Simulation summary

## CsCl-type CoSi in Pm-3m
RPBE results
magnetic moment: 0.30 Bohr magnetons per atom

## Sr2RuTiO6 in P4/mmm, at 8 GPa
r2SCAN meta-GGA results
remark: doubtful
magnetic moment: 0.20 Bohr magnetons per atom